We ran transition-state theory on HSE06-D3(BJ)//r2SCAN+rVV10 on the reaction O-H* + O-GeI3* → (O)2GeI2* + HI (later ligand exchange; following O-H* + GeI4 → O-GeI3* + HI; the grafted Ge is bonded to one O of the surface) on amorphous SiO2 with a surface OH concentration of 4.1 per nm² (1.45 nm² cell) (remark: r2SCAN+rVV10 missed its lab check on barriers; one patch of a glass that a learned potential made) and found that its log10 k (k in s⁻¹) at 100 °C is -8.6, its log10 k (k in s⁻¹) at 200 °C is -4.2, its log10 k (k in s⁻¹) at 300 °C is -1.4 and its log10 k (k in s⁻¹) at 400 °C is 0.5.